First-principles data

| crystal | system | functional | remark | result |
|---|---|---|---|---|
| W_Si at the (113) twin boundary in C54 TiSi2 | substituting on the most open Si site, one solute atom per 0.72 nm², with a the shortest axis and c the longest | r2SCAN | not checked against measurements | segregation energy relative to a substitutional site in bulk TiSi2 (negative = favorable segregation) -1.81 eV |
| Ti substituting for Si at the metastable form of the coincidence interface of C54 TiSi2(001) with N-terminated TiN(111) | 1 antisite per 1.38 nm², 7:19 surface-cell coincidence, twist 4.2°, TiN strain -3.1% and -3.6%, axes set so that a < b < c | r2SCAN | not checked against measurements; an idealized interface, with no sites tried inside the TiN; the clean interface may be only metastable | minimum segregation energy over all sites, relative to a substitutional site in bulk TiSi2 (negative if bound) -3.52 eV |
| S substituting for Si at the coincidence interface of C54 TiSi2(001) with Ta-terminated WC-type TaN(0001) | substituting for Si 1.4 Å from the interface plane, one solute atom per 1.38 nm², matched at 7:19 surface cells, rotated by 4.2°, TaN strained by -1.2% and -1.8%, with a the shortest axis and c the longest | r2SCAN | not checked against measurements; an idealized interface, with no sites tried inside the TaN; the host has moments that may be an artifact | segregation energy relative to a substitutional site in bulk TiSi2 (negative = favorable segregation) -0.45 eV |
| Cl substituting for Si at the coincidence interface of C54 TiSi2(001) with Ru(0001) | substituting on the most compressed Si site, one solute atom per 0.79 nm², matched at 1:3 surface cells, rotated by 29.9°, Ru strained by 2% and 1.4%, with a the shortest axis and c the longest | r2SCAN | not checked against measurements; an idealized interface, with no sites tried inside the Ru | segregation energy relative to a substitutional site in bulk TiSi2 (negative = favorable segregation) 0.89 eV |
| As substituting for Si at the coincidence interface of C54 TiSi2(001) with bcc Ta(110) | substituting for Si 1.1 Å from the interface plane, one solute atom per 1.18 nm², matched at 6:15 surface cells, rotated by 10.7°, Ta strained by 1.6% and 0.2%, with a the shortest axis and c the longest | r2SCAN | not checked against measurements; an idealized interface, with no sites tried inside the Ta | segregation energy relative to a substitutional site in bulk TiSi2 (negative = favorable segregation) -0.06 eV |
| Si substituting for Ti at the coincidence interface of C54 TiSi2(001) with Si-terminated 3C-SiC(111) | 1 antisite per 0.59 nm², 3:7 surface-cell coincidence, twist 10.7°, SiC strain 1.6% and 1%, axes set so that a < b < c | r2SCAN | not checked against measurements; an idealized interface, with no sites tried inside the SiC; the antisite atom relaxes over 1 Å off that site | minimum segregation energy over all sites, relative to a substitutional site in bulk TiSi2 (negative if bound) -2.53 eV |
| substitutional P on the Si site at the coherent C54 TiSi2(001)/O-terminated α-quartz SiO2(0001) interface | one solute atom per 0.59 nm², matched at 1:1 surface cells, rotated by 0.1°, SiO2 strained by -2.9% and -3.4%, with a the shortest axis and c the longest | RPBE | not checked against measurements; an idealized interface, with no sites tried inside the SiO2 | minimum segregation energy over all sites, relative to a substitutional site in bulk TiSi2 (negative if bound) -0.34 eV |
| Si substituting for Ti at the coincidence interface of C54 TiSi2(001) with two sheets of graphene | substituting on the most open Ti site, one antisite atom per 0.59 nm², matched at 1:4 surface cells, rotated by 0.1°, graphene strained by -2.8% and -3.4%, with a the shortest axis and c the longest | r2SCAN+rVV10 | not checked against measurements; an idealized interface, with no sites tried inside the graphene; the antisite atom relaxes over 1 Å off that site | segregation energy relative to a substitutional site in bulk TiSi2 (negative = favorable segregation) -2.02 eV |